Simulation summary

compound & system & theory & remark & binding energy per atom against isolated adatoms (positive if bound) [eV] & energy to detach one atom as an isolated adatom [eV] & energy per atom relative to the bulk metal [eV] & binding energy per atom against free atoms (positive if bound) [eV] \\
\hline
3-atom iron nucleus on the clean MgO(100) surface & lowest-energy isomer identified, without surface reaction & rev-vdW-DF2 & the same calculation in r2SCAN+rVV10 missed its lab check; a cluster changed between flat and heaped in this method; its magnetic state differs between methods; the flat form isn't level & 1.06 & 1.73 & 2.53 & 2.50 \\